DFT results

| compound | case | functional | remark | log10 of the fractional coverage of physisorbed or chemisorbed intact molecules in equilibrium with the gas at 250 °C, not counting reactions |
|---|---|---|---|---|
| amorphous Ta₂O₅ with 4.7 OH/nm² | MoO2Br2 adsorbed, 1.27 nm² cell, gas at 10 Pa | transition-state theory on ωB97M-V//r2SCAN+rVV10 | not checked against measurements; includes a surface proton's move; one patch of a glass that a learned potential made; the slab has a lower form | -1.7 |